compound & system & method & remark & result \\
\hline
molybdenum vacancy close to the a-HfO₂/ML-MoS₂ interface & 3.0 Å into the monolayer MoS2 from interface 1, at a site bonded to 6 S & HSE06+D3(BJ) & one site in one model; includes a wider rearrangement of the stack; the carrier is trapped on other atoms nearby; not converged with the cell's size; this method missed its lab check & Fermi level at the +4/+3 charge-state crossover, relative to the monolayer MoS₂ VBM 0.16 eV; trap depth ε(+4/+3) below the monolayer MoS₂ CBM 1.96 eV; E(+4/+3) − E_V, with E_V of amorphous HfO₂ 0.98 eV; E_CBM(a-HfO₂) − ε(+4/+3) 4.57 eV; Fermi level at the +3/+2 charge-state crossover, relative to the monolayer MoS₂ VBM 0.76 eV; trap depth ε(+3/+2) below the monolayer MoS₂ CBM 1.36 eV \\
O vacancy with 2 N in place of 2 O beside it near the interface of amorphous Al2O3 on monolayer MoS2 & 1.5 Å into the amorphous Al2O3 from interface 1 & HISS & one site in one model; a metastable level in HSE06; includes a wider rearrangement of the stack; its depth differs with its charge; the same calculation in HSE06 missed its lab check & Fermi level at the +3/+2 charge-state crossover, relative to the monolayer MoS₂ VBM 1.12 eV \\